DFT results

Sn4Si2Se3S5(10-1) surface (P1, No. 1); r2SCAN+rVV10; surface energy: 0.2 J/m²
Lu2CrTh3O12 (Cmme, No. 67); DFT (r2SCAN); volume: 14 Å³ per atom
Li2MoSiN4(101) surface (I-4, No. 82); DFT (r2SCAN); surface energy: 1.5 J/m²
Ti4GaC3 (P6_3/mmc, No. 194), spin-orbit: if heavy; DFT (r2SCAN); phonon-limited resistivity at 300 K along the best direction in r2SCAN, with any correction for spin-orbit coupling: 13.97 μΩ cm; ratio of the highest to the lowest resistivity by direction in r2SCAN, with any correction for spin-orbit coupling: 5.47; phonon-limited resistivity at 77 K by Ziman's formula in r2SCAN, with any correction for spin-orbit coupling: 2.35 μΩ cm; rise of the phonon-limited resistivity with temperature at 300 K in r2SCAN, with any correction for spin-orbit coupling: 0.420 % per K; Drude lifetime of the electrons at 300 K in r2SCAN, with any correction for spin-orbit coupling: 26.1 fs; plasma energy in r2SCAN, with any correction for spin-orbit coupling: 3.13 eV
Ga19Sb15P4 (R3, No. 146); DFT (r2SCAN); density: 5.35 g/cm³; energy above competing phases: 30 meV/atom; cohesive energy: 3.05 eV/atom
dolomite-type CaSn(BO3)2(01-12) surface; DFT (r2SCAN); surface energy: 0.9 J/m²
Sm3VO7 (P2_1/c, No. 14), temperature: 300; DFT (r2SCAN); lattice thermal conductivity in its best direction at 300 K by the Boltzmann equation in r2SCAN: 3.30 W/(m K); mean lattice thermal conductivity with one isotope of each element at 300 K by the Boltzmann equation in r2SCAN: 2.69 W/(m K); share of the heat-carrying phonons' scattering that is by four-phonon collisions at 300 K by the Boltzmann equation in r2SCAN: 6.5 %; free path beyond which half of the heat is carried at 300 K by the Boltzmann equation in r2SCAN: 29.2 nm; lattice thermal conductivity along a at 300 K by the Boltzmann equation in r2SCAN: 2.11 W/(m K); lattice thermal conductivity along b at 300 K by the Boltzmann equation in r2SCAN: 2.61 W/(m K)
Ag2RhIrS4 (P-3m1), temperature: 300; hybrid DFT (HSE06); lattice thermal conductivity in its best direction at 300 K by the Boltzmann equation in HSE06: 32.23 W/(m K); mean lattice thermal conductivity with one isotope of each element at 300 K by the Boltzmann equation in HSE06: 28.75 W/(m K); share of the heat-carrying phonons' scattering that is by four-phonon collisions at 300 K by the Boltzmann equation in HSE06: 19.9 %; free path beyond which half of the heat is carried at 300 K by the Boltzmann equation in HSE06: 80.1 nm; lattice thermal conductivity along a at 300 K by the Boltzmann equation in HSE06: 32.23 W/(m K); lattice thermal conductivity along b at 300 K by the Boltzmann equation in HSE06: 32.23 W/(m K)
tantalum hemicarbide (Pnnm, No. 58); DFT (r2SCAN); energy of formation: -0.7 eV per atom [measured: Ta2C (P-3m1): formation enthalpy -210 kJ/mol (298.15 K)]
KAl2GeAs (Pnma); Boltzmann equation in r2SCAN+rVV10; share of the lattice thermal conductivity that is tunnelling between modes at 300 K by the Boltzmann equation in r2SCAN: 2.97 %; ratio of the lattice thermal conductivity in r2SCAN with dispersion forces at 300 K in the best direction to that in the worst: 2.4; lattice thermal conductivity in r2SCAN with dispersion forces at 300 K in the worst direction: 3.64 W/(m K); mean width of the phonons, as a share of their frequency, in r2SCAN with dispersion forces at 300 K: 1.0 %; mean lattice thermal conductivity at 300 K by the Boltzmann equation in r2SCAN: 5.80 W/(m K)
BaCoN (Cmcm, No. 63); DFT (r2SCAN); volume: 21 Å³ per atom
NaLiBa2B2S6 (P2_1/c, No. 14); hybrid DFT (HSE06); theoretical least direct gap: 3.88 eV; density: 2.94 g/cm³; energy above competing phases: 20 meV/atom
Rb2Au3 (Immm); DFT (r2SCAN); resistivity at 300 K of a square wire 8 nm wide in r2SCAN: 21.4 μΩ cm
In2GaAl2O6N (P6_3mc, No. 186); DFT (r2SCAN); bulk modulus: 203 GPa
Cs2AuIn3Te6 (C2/c, No. 15); r2SCAN+rVV10; net moment: 0.0 μB per atom
TaCoSi (F-43m, No. 216); hybrid DFT (HSE06); theoretical least direct gap: 2.28 eV
zirconium silicon selenide (P4/nmm, No. 129); DFT (PBEsol); resistivity at 300 K: 21 μΩ cm
BiInSe2 (P4/mmm); r2SCAN+rVV10; spin polarisation of the current, negative for the minority spin: 0.00 %; root-mean-square Fermi velocity: 9.32 10⁵ m/s; lowest plasma frequency of any direction: 4.90 eV; resistivity times mean free path: 18.8 10⁻¹⁶ Ω m²; resistivity times mean free path, along the best axis: 16.2 10⁻¹⁶ Ω m²; resistivity times mean free path, along the worst axis: 20.5 10⁻¹⁶ Ω m²
Li4B3C5 (Cmm2, No. 35); DFT (r2SCAN); volume: 7 Å³ per atom
Mg5ZnSn6Sb12 (P1, No. 1); HSE06, with r2SCAN's spin-orbit correction; theoretical band gap in the photodiode: 0.68 eV
SiOS (P212121); hybrid DFT (HSE06) (remark: with a line 81% as strong at 56 cm⁻¹); frequency of the strongest Raman line in HSE06: 367 cm⁻¹
La2YGa2Al3O12 (I4_1/acd, No. 142), temperature: 300, mass of: Y, mass: 138.9; Boltzmann equation in r2SCAN, with Y's mass set to 138.9; share of the lattice thermal conductivity that is tunnelling between modes at 300 K by the Boltzmann equation in r2SCAN, with one element's mass changed: 11.88 %; share of the heat-carrying phonons' scattering that is by four-phonon collisions at 300 K by the Boltzmann equation in r2SCAN, with one element's mass changed: 4.4 %; free path beyond which half of the heat is carried at 300 K by the Boltzmann equation in r2SCAN, with one element's mass changed: 168.4 nm; lattice thermal conductivity along a at 300 K by the Boltzmann equation in r2SCAN, with one element's mass changed: 6.11 W/(m K); lattice thermal conductivity along b at 300 K by the Boltzmann equation in r2SCAN, with one element's mass changed: 6.11 W/(m K); lattice thermal conductivity along c at 300 K by the Boltzmann equation in r2SCAN, with one element's mass changed: 7.20 W/(m K)
Ra2U3O11 (Cm, No. 8); r2SCAN+U; net moment: 0.0 μB per atom
Pt3Cu2In3 (Cmcm, No. 63); DFT (r2SCAN); energy of formation: -0.4 eV per atom
SrAl2C2 (P-3m1), wavelength: 405, thickness: 400, diameter: 20, bias: 0.8, gap: HSE06, bands: semilocal; AMSET (on r2SCAN's bands); mobility of electrons in the photodiode: 163.8 cm²/(V s); mobility of holes in the photodiode: 41.3 cm²/(V s)
ZnSi3ON4 (Cc, No. 9); DFT (r2SCAN); shear modulus: 94 GPa; Young's modulus: 231 GPa
GaAl3P4 (Cm, No. 8); r2SCAN+rVV10; volume: 20 Å³ per atom
SrFe4O7(0001) surface (P-31c, No. 163); DFT (r2SCAN); surface energy: 1.1 J/m²
Y3InTe2(103) surface (Immm, No. 71); r2SCAN+rVV10; work function: 3.6 eV
Ge3W4Se3S8 (P3, No. 143); r2SCAN+D4; theoretical band gap: 1.2 eV
LiYbH3 (Pnma); DFT (r2SCAN); density: 6.10 g/cm³; cohesive energy: 2.69 eV/atom
Ba2AgAsTe (P6_3/mmc, No. 194); r2SCAN+rVV10; bulk modulus: 43 GPa